{"formula": "gaseous IrHCl3", "case": "name: trichlorohydridoiridium", "xc": "B2GP-PLYP-D3(BJ)//ωB97X-D3(BJ)", "remark": "not checked against measurements", "first vertical ionization energy [eV]": 9.32, "adiabatic ionization energy (AIE) [eV]": 8.98, "vertical electron affinity EA_v [eV]": 3.06, "adiabatic electron affinity (AEA) [eV]": 3.41, "anion VDE [eV]": 3.65}